{"formula": "Al6NiCo5", "sg": "#10", "xc": "r2SCAN+rVV10", "density of states within about 0.4 eV of the Fermi level [states/eV per atom]": 0.511}